Calculated properties

Calculations on Hg2Zn2SeS3 (space group C2) with DFT-PBEsol yield a bulk elastic modulus of 66 GPa.
With DFT-PBEsol, we obtain for RbBC (space group P63/mmc) a bulk elastic modulus of 122 GPa.
Calculations on GdAgO (space group P4/nmm) with HISS yield a bulk elastic modulus of 67 GPa.
With PET-OMAD-S (machine-learned potential), we obtain for In₄PN₂Sb (space group P4̄m2) a bulk elastic modulus of 78 GPa.
Calculations on AgPbP (space group R3m) with PET-OMat-S+D3(BJ) (machine-learned potential) yield a bulk elastic modulus of 38 GPa.
Calculations on HfTiMnCo (space group P4mm) with DFT-PBEsol yield a bulk elastic modulus of 188 GPa.
Calculations on yttrium vanadate (space group P2/c) with DFT-PBEsol (remark: doubtful: it relaxed to a cell whose proportions differ from the given one's by over 8%) yield a bulk elastic modulus of 152 GPa. Measurements on YVO4 (I41/amd) find a bulk modulus of 138 GPa.
Calculations on Ta6Ni3Pt (space group Amm2) with DFT-PBEsol (remark: doubtful: it relaxed to a cell whose proportions differ from the given one's by over 8%) yield a bulk elastic modulus of 227 GPa.
With DFT-PBEsol, we obtain for ScMgLa₂ (space group Pmm2) a bulk elastic modulus of 35 GPa.
With PET-OMat-S (machine-learned potential), we obtain for Cs₂IrClBr₅ (space group I4mm) a bulk elastic modulus of 8 GPa.
With PET-OMAD-S (machine-learned potential), we obtain for TaTi₂W₃ (space group Amm2) a bulk elastic modulus of 192 GPa.
With DFT (r2SCAN), we obtain for ordered Ga₀.₅Al₀.₅Sb (space group P2/m) a bulk elastic modulus of 52 GPa.
With MACE-MPA-0 (machine-learned potential), we obtain for CoPt₂Al₄ (space group R3̄m) a bulk elastic modulus of 158 GPa.
With PET-MAD-S 1.6 (machine-learned potential), we obtain for ordered Cd₀.₇₅Zn₀.₂₅Se₀.₇₅Te₀.₂₅ (space group Pm) a bulk elastic modulus of 47 GPa.
Calculations on NiCo₃GeSi₃ (space group R3) with PET-OMat-S (machine-learned potential) yield a bulk elastic modulus of 190 GPa.
Calculations on Ca4Pd4ZnCd (space group C2/m) with PET-OMat-S (machine-learned potential) yield a bulk elastic modulus of 59 GPa.
Calculations on ordered Cs₀.₅Rb₀.₅VN₂ (space group F4̄3m) with DFT-PBEsol yield a bulk elastic modulus of 112 GPa.
Calculations on Nb3Pd (space group Pm-3n) with DFT (LDA) yield a bulk elastic modulus of 214 GPa.
With DFT-PBEsol, we obtain for Rb2CaMgSb2 (space group P-4m2) a bulk elastic modulus of 21 GPa.
Calculations on Hf2TaMo3 (space group Cmm2) with DFT-PBEsol yield a bulk elastic modulus of 182 GPa.
With DFT (LDA), we obtain for RbCsZn2As2 (space group P-3m1) a bulk elastic modulus of 38 GPa.
With DFT-PBEsol, we obtain for Cs₄H₄TeSSe₂ (space group Cm) a bulk elastic modulus of 9 GPa.
Calculations on MnFe₂Al₂In (space group I4/mmm) with DFT-PBEsol yield a bulk elastic modulus of 130 GPa.
With SevenNet-l3i5 (machine-learned potential), we obtain for V₅TaIr₂ (space group P4̄m2) a bulk elastic modulus of 238 GPa.